| Formula | Space group | Method | Mean distance d_avg of the 3 nearest atoms from the In site [Å] |
|---|---|---|---|
| In4 K1 Rb1 Te4 Tl2 | C2/m | DFT (PBEsol) | 3.178 |